At the PBEsol level, the band of the bend of NH bonded to two Si (the 2nd highest in wavenumber of 4 such; one mode per cell) at the reacting site before the step N-HfCl3* + NH3 → N-HfCl2(NH2)* + HCl (earlier: HfCl4 binds at N-H and loses Cl as HCl) on β-Si₃N₄(0001) with 6.0 NH₂/nm² and 6.0 NH/nm² (1.5 nm² cell) (remark: not checked against measurements) shows an infrared intensity (per cell, field normal to the surface) of 6.5 km/mol.

At the RPBE ΔSCF on r2SCAN+rVV10 geometries level, an O atom (bonded to C, and to Si of the surface) of intact adsorbed EtCOOH on adsorbate-free CoSi₂(111) cut to expose an intact Si-Co-Si sandwich layer (coverage 0.91 per nm²) (remark: not checked against measurements; at best metastable, as a reacted form is lower) shows a core-level O 1s binding-energy shift (relative to O bonded to C in gaseous EtCOOH, after adding the adsorbate-free surface's work function) of 0.10 eV.

According to B2GP-PLYP-D3(BJ)//ωB97X-D3(BJ), the gas-phase dissociative ionization e⁻ + phenol → Ph + OH⁺ + 2 e⁻ (remark: this method's mean absolute error is over its lab check's limit) has a thermochemical threshold energy at 0 K of 17.64 eV.

At the rev-vdW-DF2 level, the elementary step Mo(CO)₂(NO)* + * → Mo(CO)₂* + NO* on Mo(321) (remark: this method puts whole depositions too far uphill) shows a reaction energy (each species adsorbed separately) of 0.07 eV.

At the r2SCAN ΔSCF level, a Zn atom (neighbours O at 1.93, 2.00 and 2.04 Å; H at 1.67 Å; nearest metal Zn at 2.66 Å; 1.67 Å from the defect) at an O vacancy holding one H (charge +1; as H on metal; the missing O was bonded to 2 In and 2 Zn; nearest metals Zn at 1.9 Å, In at 2.1 Å, In at 2.9 Å, Zn at 3.1 Å and Ga at 3.1 Å) in amorphous phase of In-Ga-Zn-O with 3:1:2 cation stoichiometry (remark: not checked against measurements; a learned potential made the glass; without the cell's charged background, about 0.2 eV higher per unit of positive charge) shows a core-level Zn 2p binding-energy shift (relative to its element's mean in the defect-free film) of 0.20 eV.

At the transition-state theory on HSE06-D3(BJ)//r2SCAN+rVV10 level, the reaction O-H* + hexyne → O-(hexyne·H)* (hexyne = 3-hexyne) on Co native oxide surface model: wurtzite CoO(0001), 5.7 OH/nm², all bridging (1.40 nm² cell, gas at 10 Pa) (remark: r2SCAN+rVV10 missed its lab check on sticking probabilities; a lower path may exist) shows a log10 of the net rate per site in s⁻¹, ignoring competing reactions (150 °C) of -20.8, a log10 of the net rate per site in s⁻¹, ignoring competing reactions (250 °C) of -17.1, a log10 of the net rate per site in s⁻¹, ignoring competing reactions (350 °C) of -14.6 and a log10 of the net rate per site in s⁻¹, ignoring competing reactions (450 °C) of -12.7.

According to r2SCAN+rVV10, the reaction Zn (adatom) + Ga (top layer) → Zn (top layer) + Ga (adatom) (incorporation of an adatom) on unpassivated clean GaN(10-10) surface (1.32 nm² cell) has a mean length of the Zn atom's bonds to the host (as an adatom) of 2.60 Å and a mean length of the Zn atom's bonds to the host (in the top layer) of 1.94 Å.

At the scalar-relativistic r2SCAN level, a free pair of neutral scandium and iridium atoms (lowest electronic state found) shows a highest occupied orbital energy (0.3 Å apart) of -4.15 eV, a highest occupied orbital energy (0.35 Å apart) of -4.91 eV, a highest occupied orbital energy (0.4 Å apart) of -4.69 eV, a highest occupied orbital energy (0.45 Å apart) of -2.55 eV, a highest occupied orbital energy (0.5 Å apart) of -2.30 eV and a highest occupied orbital energy (0.6 Å apart) of -2.83 eV.

At the LAK level, interstitial O in a stack of monoclinic HfO2(001) between TaC(001) electrodes (3.9 Å inside the electrode from interface 2, 7.5×10¹³ per cm²) (remark: one site in one model) shows a Bader charge of the O atom of -1.34 e.

According to r2SCAN+rVV10, In5 cluster on H-terminated Si(111) (one H per top Si atom) (remark: this method missed its lab check; reactions weren't searched for, so a lower one may exist) has an energy of a form that breaks surface bonds, relative to the lowest intact form of -0.51 eV.

At the r2SCAN+rVV10 on rescaled r2SCAN geometries level, migration of the H interstitial in Ni₂Al₃ (P-3m1) (remark: not checked against measurements) shows a migration barrier for diffusion within the (001) plane (without zero-point energy) of 0.64 eV and a migration barrier for diffusion within the (001) plane (with zero-point energy from r2SCAN) of 0.62 eV.

According to optB88-vdW//r2SCAN+rVV10, the reaction Ru(EtCp)(dmpd) → C14H19Ru* + H* (by C-H scission; Ru(EtCp)(dmpd) = (2,4-dimethylpentadienyl)(ethylcyclopentadienyl)ruthenium) at a full inhibitor layer of 3-hexyne (bound by hexyne → C6H9* + ½ H2; 3.2 per nm²), less one molecule per cell, on clean ruthenium (0001) surface (1.57 nm² cell) (remark: not checked against measurements) has a reaction energy (from the separated reactants to the adsorbed products) of 0.33 eV.